PET-OMat-S (machine-learned potential) gives a two-dimensional structure of WTaS2Te2 (remark: without LO-TO splitting) a highest optical phonon frequency at Γ of 354 cm^-1.
MACE-MPA-0 (machine-learned potential) predicts that rhombohedral MnZnC2O6 (space group R-3) (remark: without LO-TO splitting) has a highest optical phonon frequency at Γ of 1354 cm^-1.